Computed values

## Sc6SiP2S3 [C2/m]
r2SCAN meta-GGA results
average Sc Bader charge: 1.67 e
average Si Bader charge: -1.84 e
average P Bader charge: -1.84 e
average S Bader charge: -1.50 e

## RhRuZr2 [P4/mmm]
r2SCAN meta-GGA results
average Zr Bader charge: 1.56 e
average Ru Bader charge: -1.56 e
average Rh Bader charge: -1.57 e

## BiSc6Sb2As3 [C2/m]
HSE06 hybrid DFT results
theoretical band gap: 0.00 eV

## TaMn3Na3Se8 [R-3m]
r2SCAN meta-GGA results
density of states at the Fermi energy including spin-orbit interaction: 0.33 per eV per atom

## Pd6BP [P-31c]
r2SCAN meta-GGA results
volume: 14.4 Å³/atom

## MgSe2O6F2 [P-3]
r2SCAN+rVV10 results
bulk modulus B: 23 GPa

## Co2Al [Cmmm]
r2SCAN meta-GGA results
average Bader volume per Co atom: 14.5 Å^3
average Bader volume per Al atom: 5.4 Å^3

## PuAc2Ba3N6 [C2/m]
r2SCAN meta-GGA results
electron effective mass for density of states calculations: 1.2 m₀
effective DOS Nc (T = 300 K): 3.3e+19 cm⁻³
energy offset of the next same-spin conduction band: 0.21 eV
energy distance to the bottom of the conduction band of opposite spin: 0.02 eV
hole mass: 0.88 m₀
density of states effective mass of holes: 0.85 m₀

## Zn4Au3AgY2 [P-4m2]
r2SCAN meta-GGA results
Vzz(Y): 5.58 ×10²¹ V/m²
EFG asymmetry (Y): 0.09

## HfNbFeSi2 [C2/m]
r2SCAN meta-GGA results
bulk modulus B: 172 GPa

## In2CuSbO6 [R3]
HSE06 hybrid DFT results
theoretical band gap: 0.54 eV

## Tl3Nd2SmSe6 [C2/m]
r2SCAN+rVV10 results
remark: 4f levels left out
convex hull distance ΔE_hull: 0.0 meV/atom
theoretical density: 7.01 g/cc
spin-orbit-corrected formation energy per atom: -1.555 eV per atom

## Cu2Pt3Pd4 [C2/m]
r2SCAN meta-GGA results
interband ε2 at 0.5 eV: 191
interband ε2 at 0.75 eV: 110
interband ε2 at 1 eV: 62
interband ε2 at 1.25 eV: 41
interband ε2 at 1.5 eV: 30
interband ε2 at 2 eV: 19

## Ba2(HF)3(AsF6)(BF4)2F [P63/mmc]
r2SCAN meta-GGA results
As 4p orbital occupancy per atom: 0.9
arsenic 4p band centre (filled states only, valence band top at zero): -5.02 eV
H 1s orbital occupancy per atom: 0.3
hydrogen 1s band centre (filled states only, valence band top at zero): -5.24 eV
F 2p orbital occupancy per atom: 5.6
fluorine 2p band centre (filled states only, valence band top at zero): -1.88 eV

## Ca6Zn5Sn [Immm]
r2SCAN meta-GGA results
interband ε2 at 3 eV: 6.5
interband ε2 at 5 eV: 4.0

## Ag6ScY [C2/m]
r2SCAN meta-GGA results
hyperbolic window width: 0.00 eV
avg. Im ε_inter for λ from 800 to 2500 nm: 31